- first transition state in the aqueous cleavage of the Si-Si bond of SiH(GeH3)2-SiH3 (a cluster model of SiGe) by OH⁻, 3 further explicit waters, etchant at 1 mol/L, associative path; at this point: Si-O forms: ωB97M-V/SMD//B3LYP-D4 Wiberg bond index of the Si–Si bond to the leaving group 0.99, q_IAO(central Si) 0.24 e, IAO atomic charge on the departing Si atom 0.40 e, Wiberg bond index of the forming Si–O bond 0.14
- first intermediate in the aqueous cleavage of the Si-Si bond of SiH2(SiH3)-SiH3 (a cluster model of silicon) by NH2O⁻, 3 further explicit waters, etchant at 1 mol/L, associative path; at this point: adduct: ωB97M-V/SMD//B3LYP-D4 Wiberg bond index of the Si–Si bond to the leaving group 0.97, q_IAO(central Si) 0.37 e, IAO atomic charge on the departing Si atom 0.33 e, Wiberg bond index of the newly formed Si–O bond 0.33
- the first transition state in the aqueous cleavage of the Si-Si bond of SiH2(OH)-Si(SiH3)(GeH3)2 (a cluster model of SiGe) by water, 3 further explicit waters, in pure water, direct path with no adduct; at this point: Si-O forms, Si-Si breaks and 2 H transfers: ωB97M-V/SMD//B3LYP-D4 Wiberg bond index of the Si–Si bond to the leaving group 0.51, q_IAO(central Si) 1.17 e, IAO atomic charge on the departing Si atom -0.30 e, Wiberg bond index of the forming Si–O bond 0.53
- second transition state in the aqueous oxidation of the Si-Si bond of SiH3-SiH3 (a cluster model of silicon) by H2O2, 3 further explicit waters, etchant at 1 mol/L, multistep oxidation; at this point: Si-O forms, Si-Si breaks, O-O breaks and H transfer: ωB97M-V/SMD//B3LYP-D4 Wiberg bond index of the Si–Si bond to the leaving group 0.75, q_IAO(central Si) 0.64 e, IAO atomic charge on the departing Si atom 0.32 e
- second transition state in the aqueous cleavage of the Si-Si bond of Si(OSiH3)2(SiH3)-SiH3 (a cluster model of silicon under its native oxide) by HF, 3 further explicit waters, etchant at 1 mol/L, associative path; at this point: Si-Si breaks and 2 H transfers: ωB97M-V/SMD//B3LYP-D4 Wiberg bond index of the Si–Si bond to the leaving group 0.13, q_IAO(central Si) 1.52 e, IAO atomic charge on the departing Si atom -0.28 e
- second transition state in the aqueous cleavage of the Si-Si bond of SiH(SiH3)2-SiH3 (a cluster model of silicon) by water (helped by F⁻), 3 further explicit waters, etchant at 1 mol/L, associative path; at this point: Si-Si breaks: ωB97M-V/SMD//B3LYP-D4 Wiberg bond index of the Si–Si bond to the leaving group 0.30, q_IAO(central Si) 0.56 e, IAO atomic charge on the departing Si atom -0.15 e
- first intermediate in the aqueous cleavage of the Si-Si bond of SiH2(OH)-Si(GeH3)3 (a cluster model of SiGe) by HF2⁻, 3 further explicit waters, etchant at 1 mol/L, associative path; at this point: adduct: ωB97M-V/SMD//B3LYP-D4 Wiberg bond index of the Si–Si bond to the leaving group 0.90, q_IAO(central Si) 0.95 e, IAO atomic charge on the departing Si atom -0.09 e, Wiberg bond index of the newly formed Si–F bond 0.37
- intermediate in the aqueous cleavage of the Si-Si bond of Si(SiH3)(OH)2-SiH3 (a cluster model of silicon) by HF with acetic acid, 3 further explicit waters, etchant at 1 mol/L, its parts already together, associative path; at this point: adduct: ωB97M-V/SMD//B3LYP-D4 Wiberg bond index of the Si–Si bond to the leaving group 0.92, q_IAO(central Si) 1.12 e, IAO atomic charge on the departing Si atom 0.32 e, Wiberg bond index of the newly formed Si–F bond 0.38
- first transition state in the aqueous oxidation of the Si-Si bond of SiH(OH)2-SiH3 (a cluster model of silicon) by peracetic acid, 3 further explicit waters, etchant at 1 mol/L, multistep oxidation; at this point: Si-O forms and H transfer: ωB97M-V/SMD//B3LYP-D4 Wiberg bond index of the Si–Si bond to the leaving group 0.92, q_IAO(central Si) 1.22 e, IAO atomic charge on the departing Si atom 0.30 e, Wiberg bond index of the forming Si–O bond 0.24
- intermediate in the aqueous oxidation of the Si-Si bond of Si(SiH3)2(OH)-SiH3 (a cluster model of silicon) by HO2⁻, 6 further explicit waters, etchant at 1 mol/L, multistep oxidation; at this point: adduct: ωB97M-V/SMD//B3LYP-D4 Wiberg bond index of the Si–Si bond to the leaving group 0.93, q_IAO(central Si) 0.70 e, IAO atomic charge on the departing Si atom 0.32 e
- first transition state in the aqueous oxidation of the Si-Si bond of Si(SiH3)(CH3)(OH)-SiH3 (a cluster model of silicon with carbon) by HO2⁻, 3 further explicit waters, etchant at 1 mol/L, multistep oxidation; at this point: Si-O forms: ωB97M-V/SMD//B3LYP-D4 Wiberg bond index of the Si–Si bond to the leaving group 0.94, q_IAO(central Si) 0.90 e, IAO atomic charge on the departing Si atom 0.34 e, Wiberg bond index of the forming Si–O bond 0.17
- second transition state in the aqueous cleavage of the Si-Si bond of Si(OSiH3)2(SiH3)-SiH3 (a cluster model of silicon under its native oxide) by F⁻, 3 further explicit waters, etchant at 1 mol/L, associative path; at this point: Si-Si breaks: ωB97M-V/SMD//B3LYP-D4 Wiberg bond index of the Si–Si bond to the leaving group 0.26, q_IAO(central Si) 1.46 e, IAO atomic charge on the departing Si atom -0.20 e
- intermediate in the aqueous oxidation of the Si-Si bond of SiH2(OH)-SiH3 (a cluster model of silicon) by HO2⁻, 3 further explicit waters, etchant at 1 mol/L, multistep oxidation; at this point: adduct: ωB97M-V/SMD//B3LYP-D4 Wiberg bond index of the Si–Si bond to the leaving group 0.94, q_IAO(central Si) 0.87 e, IAO atomic charge on the departing Si atom 0.31 e
- intermediate in the aqueous cleavage of the Si-Si bond of Si(SiH3)F2-SiH3 (a cluster model of silicon) by HF, 4 further explicit waters, etchant at 1 mol/L, associative path; at this point: adduct: ωB97M-V/SMD//B3LYP-D4 Wiberg bond index of the Si–Si bond to the leaving group 0.93, q_IAO(central Si) 1.20 e, IAO atomic charge on the departing Si atom 0.32 e
- the first transition state in the aqueous cleavage of the Si-Si bond of Si(SiH3)3-SiH3 (a cluster model of silicon) by water, 3 further explicit waters, in pure water, direct path with no adduct; at this point: Si-O forms, Si-Si breaks and H transfer: ωB97M-V/SMD//B3LYP-D4 Wiberg bond index of the Si–Si bond to the leaving group 0.36, q_IAO(central Si) 0.42 e, IAO atomic charge on the departing Si atom -0.10 e, Wiberg bond index of the forming Si–O bond 0.62
- fifth transition state in the aqueous oxidation of the Si-Si bond of SiF3-SiH3 (a cluster model of silicon) by HO2⁻, 3 further explicit waters, etchant at 1 mol/L, multistep oxidation; at this point: Si-O forms, Si-Si breaks, O-O breaks and H transfer: ωB97M-V/SMD//B3LYP-D4 Wiberg bond index of the Si–Si bond to the leaving group 0.63, q_IAO(central Si) 1.77 e, IAO atomic charge on the departing Si atom 0.30 e
- intermediate in the aqueous oxidation of the Si-Si bond of Si(SiH3)2(OH)-SiH3 (a cluster model of silicon) by H2SO5, 3 further explicit waters, etchant at 1 mol/L, its parts already together, multistep oxidation; at this point: adduct: ωB97M-V/SMD//B3LYP-D4 Wiberg bond index of the Si–Si bond to the leaving group 0.92, q_IAO(central Si) 0.61 e, IAO atomic charge on the departing Si atom 0.35 e
- third intermediate in the aqueous oxidation of the Si-Si bond of SiHF2-SiH3 (a cluster model of silicon) by HO2⁻, 3 further explicit waters, etchant at 1 mol/L, multistep oxidation; at this point: adduct: ωB97M-V/SMD//B3LYP-D4 Wiberg bond index of the Si–Si bond to the leaving group 0.88, q_IAO(central Si) 1.32 e, IAO atomic charge on the departing Si atom 0.28 e, Wiberg bond index of the newly formed Si–O bond 0.53
- the intermediate in the aqueous cleavage of the Si-Si bond of Si(SiH3)(OH)2-SiH3 (a cluster model of silicon) by HF with H3O⁺, 3 further explicit waters, etchant at 1 mol/L, its parts already together, associative path; at this point: adduct: ωB97M-V/SMD//B3LYP-D4 Wiberg bond index of the Si–Si bond to the leaving group 0.78, q_IAO(central Si) 1.23 e, IAO atomic charge on the departing Si atom 0.14 e, Wiberg bond index of the newly formed Si–F bond 0.41
- the first transition state in the aqueous oxidation of the Si-Si bond of SiF2-Si on an edge of a ten-atom cage cut from silicon and capped with H, as on a (100) face (a cluster model of silicon) by peracetic acid, 3 further explicit waters, etchant at 1 mol/L, multistep oxidation; at this point: Si-O forms and H transfer: ωB97M-V/SMD//B3LYP-D4 Wiberg bond index of the Si–Si bond to the leaving group 0.92, q_IAO(central Si) 1.18 e, IAO atomic charge on the departing Si atom -0.01 e, Wiberg bond index of the forming Si–O bond 0.23
- first transition state in the aqueous cleavage of the Si-Si bond of Si(BH3⁻)(SiH3)(OH)-SiH3 (a cluster model of silicon with boron) by water, 3 further explicit waters, in pure water, direct path with no adduct; at this point: Si-O forms and Si-Si breaks: ωB97M-V/SMD//B3LYP-D4 Wiberg bond index of the Si–Si bond to the leaving group 0.19, q_IAO(central Si) 1.06 e, IAO atomic charge on the departing Si atom -0.26 e, Wiberg bond index of the forming Si–O bond 0.52
- the first transition state in the aqueous oxidation of the Si-Si bond of Si(OH)3-SiH3 (a cluster model of silicon) by H2O2, no further explicit waters, etchant at 1 mol/L, multistep oxidation; at this point: Si-O forms and H transfer: ωB97M-V/SMD//B3LYP-D4 Wiberg bond index of the Si–Si bond to the leaving group 0.90, q_IAO(central Si) 1.52 e, IAO atomic charge on the departing Si atom 0.32 e, Wiberg bond index of the forming Si–O bond 0.27
- first transition state in the aqueous oxidation of the Si-Si bond of Si(SiH3)(CH3)(OH)-SiH3 (a cluster model of silicon with carbon) by peracetic acid, 3 further explicit waters, etchant at 1 mol/L, multistep oxidation; at this point: Si-O forms: ωB97M-V/SMD//B3LYP-D4 Wiberg bond index of the Si–Si bond to the leaving group 0.87, q_IAO(central Si) 0.92 e, IAO atomic charge on the departing Si atom 0.25 e, Wiberg bond index of the forming Si–O bond 0.24
- third transition state in the aqueous oxidation of the Si-Si bond of SiH2(OH)-SiH2PH2 (a cluster model of phosphorus-doped silicon) by H2O2, 3 further explicit waters, etchant at 1 mol/L, multistep oxidation; at this point: Si-O forms, Si-Si breaks, O-O breaks and 3 H transfers: ωB97M-V/SMD//B3LYP-D4 Wiberg bond index of the Si–Si bond to the leaving group 0.70, q_IAO(central Si) 0.98 e, IAO atomic charge on the departing Si atom 0.33 e
- second transition state in the aqueous cleavage of the Si-Si bond of Si(OH)F2-SiH3 (a cluster model of silicon) by F⁻, 3 further explicit waters, etchant at 1 mol/L, associative path; at this point: Si-Si breaks: ωB97M-V/SMD//B3LYP-D4 Wiberg bond index of the Si–Si bond to the leaving group 0.17, q_IAO(central Si) 2.04 e, IAO atomic charge on the departing Si atom -0.28 e
- intermediate in the aqueous oxidation of the Si-Si bond of SiH2-SiH2 in the ring SiH2(SiH2)4 (a cluster model of amorphous silicon) by HO2⁻, 3 further explicit waters, etchant at 1 mol/L, multistep oxidation; at this point: adduct: ωB97M-V/SMD//B3LYP-D4 Wiberg bond index of the Si–Si bond to the leaving group 0.96, q_IAO(central Si) 0.39 e, IAO atomic charge on the departing Si atom 0.19 e, Wiberg bond index of the newly formed Si–O bond 0.32
- the second transition state in the aqueous cleavage of the Si-Si bond of SiH2(OH)-Si(GeH3)3 (a cluster model of SiGe) by HF, 3 further explicit waters, etchant at 1 mol/L, associative path; at this point: Si-Si breaks: ωB97M-V/SMD//B3LYP-D4 Wiberg bond index of the Si–Si bond to the leaving group 0.15, q_IAO(central Si) 1.40 e, IAO atomic charge on the departing Si atom -0.38 e
- second transition state in the aqueous cleavage of the Si-Si bond of Si(OH)3-SiH3 (a cluster model of silicon) by water (helped by NH3), 3 further explicit waters, etchant at 1 mol/L, associative path; at this point: Si-Si breaks: ωB97M-V/SMD//B3LYP-D4 Wiberg bond index of the Si–Si bond to the leaving group 0.38, q_IAO(central Si) 1.79 e, IAO atomic charge on the departing Si atom -0.17 e
- first intermediate in the aqueous cleavage of the Si-Si bond of SiH2(OH)-SiH2OH (a cluster model of silicon) by OH⁻, 3 further explicit waters, etchant at 1 mol/L, associative path; at this point: adduct: ωB97M-V/SMD//B3LYP-D4 Wiberg bond index of the Si–Si bond to the leaving group 0.91, q_IAO(central Si) 0.85 e, IAO atomic charge on the departing Si atom 0.74 e
- first transition state in the aqueous cleavage of the Si-Si bond of Si(OH)F2-SiH3 (a cluster model of silicon) by HF2⁻, 3 further explicit waters, etchant at 1 mol/L, associative path; at this point: Si-F forms and H transfer: ωB97M-V/SMD//B3LYP-D4 Wiberg bond index of the Si–Si bond to the leaving group 0.92, q_IAO(central Si) 1.61 e, IAO atomic charge on the departing Si atom 0.34 e, Wiberg bond index of the forming Si–F bond 0.17
- the intermediate in the aqueous oxidation of the Si-Si bond of Si(SiH3)(PH2)(OH)-SiH3 (a cluster model of silicon with phosphorus) by peracetic acid, 3 further explicit waters, etchant at 1 mol/L, multistep oxidation; at this point: adduct: ωB97M-V/SMD//B3LYP-D4 Wiberg bond index of the Si–Si bond to the leaving group 0.89, q_IAO(central Si) 0.81 e, IAO atomic charge on the departing Si atom 0.32 e
- the second transition state in the aqueous oxidation of the Si-Si bond of Si(SiH3)F2-SiH3 (a cluster model of silicon) by H2O2 with NH3, 3 further explicit waters, etchant at 1 mol/L, its parts already together, multistep oxidation; at this point: Si-O forms, Si-Si breaks and O-O breaks: ωB97M-V/SMD//B3LYP-D4 Wiberg bond index of the Si–Si bond to the leaving group 0.67, q_IAO(central Si) 1.30 e, IAO atomic charge on the departing Si atom 0.27 e